| Formula | Theory | Formation energy [eV per atom] |
|---|---|---|
| half-Heusler HfIrBi | DFT-LDA | -0.63 |